Simulation summary

NiLaAs (space group P-6m2); DFT-PBE; density: 7.26 g/cm³; energy above competing phases: 12 meV/atom; cohesive energy: 5.05 eV/atom; states at Fermi level: 0.48 per eV per atom
LuBiI3Br3 (space group R3); r2SCAN+D4; volume: 39.3 Å³/atom
GaLa3 (space group Cmcm); DFT-r2SCAN; volume: 33.5 Å³/atom
chalcopyrite GaLiTe2; PBE0; energy of formation: -0.77 eV/atom
HfTe2Se (space group P21/m); r2SCAN+rVV10; volume: 28.1 Å³/atom
AcSrClF4 (space group R3m); r2SCAN+rVV10; net moment: 0.00 μB/atom
B3 BeS; a calculation of effective masses (r2SCAN on HSE06's structure, without spin-orbit coupling); mean hole mass: 0.67 mₑ; density-of-states mass of the electrons: 0.84 mₑ; electron mass in the lightest direction: 0.37 mₑ; electron mass in the heaviest direction: 0.37 mₑ; electrons' distance to the next band at their edge: 1.79 eV; density-of-states mass of the holes: 2.26 mₑ
AgBr (space group P4/nmm); vdW-DF-cx; energy of formation: -0.24 eV/atom; vs measured: AgBr (Fm-3m): formation enthalpy = -23.9 kcal/mol, or -0.5182 eV/atom (298 K)
NbTeSe (space group P3m1); DFT-r2SCAN; width of the hyperbolic range of photon energy: 0.05 eV; chroma C*: 6; lightness L*: 64; redness a*: 6; yellowness b*: 2; least plasma energy over polarisations: 0.68 eV
hexagonal La2O3, carriers: both; a model fitted to full electron-phonon transport (PBEsol, on bands fitted to HSE06's, with spin-orbit coupling); best power factor with holes, as a mean over directions, by a model fitted to full matrix elements: 9.6 μW/(cm K²)
NiNa2O2 (space group Immm); r2SCAN+rVV10; density: 3.79 g/cm³; energy above competing phases: 8 meV/atom; cohesive energy: 3.98 eV/atom
SnTl2Ca (space group P4/mmm); DFT-r2SCAN; volume: 27.8 Å³/atom
BiK3 (space group P63/mmc), temperature: 300; PET-OMAD, anharmonic (SCPH), static frequency at 300 K (on a structure that the potential relaxed and DFT didn't); static frequency of the lowest optical mode at Γ at 300 K by SCPH in a learned potential: 26 cm⁻¹
HgPO3Br (space group P21); DFT-HSE06; calculated band gap: 3.53 eV
Hf7O10F8 (space group P21/m); DFT-HSE06; calculated band gap: 5.86 eV
ZnRh3Ac2 (space group R-3m); DFT-PBE; energy of formation: -0.56 eV/atom
YSiBr (space group P-3m1); DFT-PBE; volume: 27.4 Å³/atom
Li2CaHfS4 (space group C2); r2SCANh; energy of formation: -1.90 eV/atom
NiNa2F6 (space group P321); DFT-r2SCAN (remark: without LO-TO splitting); top optical phonon: 673 cm-1
InCsSBr2 (space group Pmc21); r2SCAN+rVV10; density: 4.25 g/cm³; energy above competing phases: 60 meV/atom; cohesive energy: 3.23 eV/atom
Tl2MoSe4 (space group I-42m); DFT-r2SCAN; energy of formation: -0.48 eV/atom
GaNdBa2O5 (space group P21); DFT-r2SCAN (remark: without LO-TO splitting); top optical phonon: 686 cm-1
MgLiCl3 (space group R3); DFT (LDA); depth of absorption at 30.4 nm by TDDFT: 348.2 nm; depth of absorption at 58.4 nm by TDDFT: 12.7 nm; reflectance at 30.4 nm by TDDFT: 0.25 %; reflectance at 58.4 nm by TDDFT: 8.2 %; depth of absorption at 30.4 nm over that at 58.4 nm: 27.3
Ga2I3 (space group R-3); r2SCAN+rVV10; lowest optical vibration at Γ: 32 cm⁻¹; highest vibration at Γ, with the longitudinal shift: 287 cm⁻¹; least principal static permittivity: 6.13